Computed values

Task: estimate the MVS result for AuGeAs2 (#12).
Answer: calculated band-gap energy 0.00 eV

Measurements on HZnOF (Pna21) find an optical gap of 3.6 eV (298 K, direct transition assumed, UV-Vis Tauc plot).
Task: estimate the MN12-SX result for HZnOF (Pnma).
Answer: calculated band-gap energy 4.58 eV

Q: What does HSE give for HfTiWSn (#99)?
A: The calculated band-gap energy is 0.00 eV.

Task: estimate the r²SCAN result for Ti2MoC2Si (#187).
Answer: calculated band-gap energy 0.00 eV